First-principles data

The reaction O-GaMe2* + H2O → O-GaMe(OH)* + CH4 (co-reactant's ligand exchange; following O-H* + GaMe3 → O-GaMe2* + CH4; the grafted Ga is bonded to one O and one OH of the surface) on hydroxylated monoclinic HfO2(-111) surface bearing 2.3 terminal OH and 2.3 bridging OH per nm² (1.31 nm² cell) was studied in r2SCAN+rVV10, where its ZPE contribution to Ea (from the adsorbed state) equals -0.11 eV, its zero-point vibrational energy (ZPVE) correction to the transition state energy with respect to the isolated reactants equals 0.01 eV, its zero-point energy correction to the adsorption energy before reaction equals 0.12 eV and its ZPE correction to the reaction energy from separated reactants to separated products equals 0.07 eV.
Within optB88-vdW//rev-vdW-DF2, AlH2I* dissociating to AlHI* + H* on Al/Cu-terminated η2-CuAl(001) (b < c < a) (remark: the same calculation in rev-vdW-DF2 missed its lab check; a lower path, on which other bonds change too, may exist; the barrier may be too low, as DFT didn't follow the whole path) is found to have a reaction barrier measured from the adsorbed reactant of 0.83 eV and a transition-state energy relative to the gas-phase reactant of -1.41 eV.
Within harmonic transition-state theory on r2SCAN+rVV10//rev-vdW-DF2, CH3OH(ads) → CH2OH(ads) + H(ads) on acetylacetonate-covered Mo(321) (1.8 ligands/nm²) (1.67 nm² cell, acac: acetylacetonate) (remark: the same calculation in rev-vdW-DF2 missed its lab check on clean surfaces' barriers; the layer has a lower arrangement that the search missed) is found to have a base-10 logarithm of the forward reaction rate constant in s⁻¹ at 200 °C of 5.9, a base-10 logarithm of the forward reaction rate constant in s⁻¹ at 300 °C of 7.0, a base-10 logarithm of the forward reaction rate constant in s⁻¹ at 400 °C of 7.8 and a log10 kb (s⁻¹ per site, unit coverages) at 300 °C of -0.9.
Within HSE06 on r2SCAN geometries, an O atom (bonded to 4 In at 2.14 to 2.22 Å) in amorphous In-Zn oxide (In:Zn = 2:1) (defect-free, quenched sample 4) (remark: such values missed their lab check; a learned potential made the glass) is found to have a ¹⁷O NMR quadrupolar coupling parameter C_Q of -1.48 MHz.
An O atom (neighbours Ga at 1.79 Å (which has 4 O), Ga at 1.93 Å (5 O), Zn at 2.00 Å (4 O)) in amorphous gallium zinc oxide with an atomic Ga:Zn ratio of 5:1 (defect-free, quenched sample 8, 1 eV broadening, energy scale calibrated to ZnO's measured peak) was studied in r2SCAN with a full core hole (remark: not checked against measurements; a learned potential made the glass), where its O K-edge absorption cross section at the 1st of 4 peaks equals 1.20 Mb, its σ_abs at O K-edge peak 2 of 4 equals 0.96 Mb, its photoabsorption cross-section σ at the 3rd of 4 O K-edge peaks equals 0.54 Mb and its σ_peak (O K-edge, peak 4 of 4) equals 0.51 Mb.
A Ga atom (bonded to 4 O; 3.81 Å from the defect) at an O vacancy (charge +2; the missing O was bonded to 1 Ga and 3 Zn; nearest metals Zn at 2.0 Å, Zn at 2.0 Å, Ga at 2.2 Å, Zn at 2.8 Å and Ga at 3.0 Å) in amorphous InGaZnO_x (In/Ga/Zn molar ratio 1/3/6) was studied in r²SCAN (remark: not checked against measurements; a learned potential made the glass; includes a lasting rearrangement of the glass; without the cell's charged background, about 0.2 eV higher per unit of positive charge; with the core hole its sign may differ), where its Ga 1s binding energy shift in the initial-state approximation, relative to the Ga mean in the pristine film equals -0.19 eV and its initial-state chemical shift of the Ga 1s XPS binding energy from the same atom's defect-free value equals -0.36 eV.
polar orthorhombic (Pca21) HfO2 with La on 6.25% of the cation sites and Nb on 6.25% of the cation sites ((001) film at +2% biaxial strain, one quasi-random Hf28La2Nb2O64 cell, uniform polarization reversal with the polar and spacer layers swapping roles) was studied in r²SCAN (remark: the same calculation in r2SCAN+rVV10 missed its lab check; real films switch at far lower fields), where its intrinsic coercive field from the maximum slope of the switching path, forward equals 22.5 MV/cm and its intrinsic Ec from the steepest slope of the path (backward) equals 22.5 MV/cm.
out-diffusion of F toward the Si-terminated hexagonal MoSi2(10-11) surface (the most weakly bound atom of an adsorbed layer of 9.8 F atoms/nm² (7 per cell), with the others left on the surface, from its most stable site 2.15 to 4.3 Å deep to that up to 2.15 Å deep) was studied in rev-vdW-DF2 (remark: not checked against measurements; metastable, as a structure with a displaced host atom lies lower), where its ZPE-uncorrected overall barrier equals 0.50 eV, its ΔE_ZPE (transition state minus initial state) equals -0.01 eV and its pre-exponential factor k0 of the rate coefficient at 300 °C equals 4.4e+12 s⁻¹.
Within PBE0-D3(BJ)/SMD//B3LYP-D4, Sc–O bond cleavage in ScCl2(H2O)-OSc(OH)2(H2O) (a cluster model of Sc2O3) by H2O2 in aqueous solution with the reagent's O–O bond left intact (3 further explicit waters, etchant at 1 mol/L, a path on which the metal first binds the new group) (remark: this method missed its lab check; includes the metal's uptake of water; the metal may hold too few waters; forms with a further bridge, which can be much lower, were left out) is found to have a ΔG of the reactant complex vs. separated reactants (25 °C) of -64.9 kJ mol⁻¹, a G_rel of the 1st intermediate (intact bond, new metal-bound group other than H2O, T = 25 °C, referenced to separated reactants) of -79.1 kJ mol⁻¹, a G(INT2) − G(separated reactants) at 25 °C (bond intact, new non-aqua ligand on the metal) of -87.8 kJ mol⁻¹, a Gibbs energy of the third transition state relative to the separated reactants (Sc-O forms, Sc-O breaks and H transfer, 25 °C) of -44.1 kJ/mol and a Gibbs free energy change from the separated reactants to the product complex at 25 °C of -72.9 kJ mol⁻¹.
polar orthorhombic (Pca21) Hf0.75Zr0.25O2 with Mg on 3.12% of the cation sites and compensating vacancies on 1.56% of the O sites (stress-free, one quasi-random Hf23Zr8MgO63 cell, single domain, axis 1 the long one and 3 along the polarization as counted from fluorite) was studied in GGA-PBEsol (remark: not checked against measurements), where its elastic tensor component C11 equals 367 GPa, its elastic tensor component C22 equals 380 GPa, its elastic tensor component C33 equals 379 GPa, its elastic tensor component C23 equals 127 GPa, its elastic tensor component C13 equals 114 GPa and its elastic tensor component C12 equals 144 GPa.
Within r2SCAN-D4/SMD//B3LYP-D4, H3PO4-assisted hydrolysis of the Ge-H bond in GeH2(SiH3)-H, a SiGe cluster model, in water (3 further explicit waters, etchant at 1 mol/L, direct path with no adduct) (remark: this method missed its lab check; the change with temperature is unreliable; ωB97M-V's barriers for Ge and SiGe are far above those from measured etch rates) is found to have a log10 of the Eyring rate constant per bond (s⁻¹) at 80 °C and 1 M etchant of -9.5 and a log10 of the Eyring rate constant per bond (s⁻¹) at 160 °C and 1 M etchant of -7.1.
Within r²SCAN, substitutional Ti on Ni sites at the NiAl(110)/3C-SiC(111) interface (Si-terminated SiC) (one solute atom per 1.16 nm², matched at 10:14 surface cells, rotated by 10.9°, SiC strained by 1.4% and -0.6%) (remark: not checked against measurements; an idealized interface, with no sites tried inside the SiC) is found to have a bulk-to-free-surface segregation energy of a substitutional solute, bulk NiAl to NiAl fracture surface (negative ⇒ segregation favoured) of -0.99 eV.
Within r²SCAN, an O atom (bonded to 4 In; to 3 In without the defect; 3.27 Å from the defect) at an O vacancy (charge 0; the missing O was bonded to 2 In and 1 Ga; nearest metals In at 1.7 Å, Ga at 1.8 Å, In at 2.6 Å, Zn at 3.7 Å and Ga at 3.8 Å) in amorphous InGaZnO_x (In/Ga/Zn molar ratio 10/1/1) (remark: such values missed their lab check; a learned potential made the glass) is found to have a ¹⁷O NMR quadrupolar coupling parameter C_Q of 5.61 MHz and an asymmetry ηQ of the quadrupole coupling tensor of 0.56.
the reaction CH3CH2OH* → CH3CH2O* + H* on Ru(0001) precovered with 1.3 hfac per nm² (1.59 nm² cell, hfac: hexafluoroacetylacetonate) was studied in harmonic transition-state theory on RPBE//rev-vdW-DF2 (remark: the barrier may be too high, as the path starts above the reactants' lowest state), where its base-10 logarithm of the forward reaction rate constant in s⁻¹ at 200 °C equals 2.2, its base-10 logarithm of the forward reaction rate constant in s⁻¹ at 300 °C equals 4.1, its base-10 logarithm of the forward reaction rate constant in s⁻¹ at 400 °C equals 5.5 and its log10 kb (s⁻¹ per site, unit coverages) at 300 °C equals -0.5.
Within HSE, a Pd-for-Zr substitution in monoclinic ZrO2 (space group P21/c) (charge +1, spin 1/2, about C1 symmetry, nucleus: Zr with 7 O at 2.03 to 2.39 Å, 2.39 Å from the atom with the most spin) (remark: a lower, rearranged state exists) is found to have a site spin magnetisation (Voronoi-cell integration) of -0.009 electrons, a s contribution to the site's PAW-sphere spin magnetisation of -0.002 electrons, a PAW-sphere p spin population of the atom of -0.001 electrons and an atomic d spin population ρd (PAW sphere) of -0.006 electrons.
AlAs (space group F-43m) (under a constant hydrostatic tension of 2 GPa, in tension along [111], other stresses relaxed, stress and strain counted from the hydrostatic state) was studied in r²SCAN (remark: not checked against measurements), where its ideal tensile strength (ITS, first local maximum in true stress) equals 12.8 GPa and its nominal tensile strain at the stress maximum equals 15 %.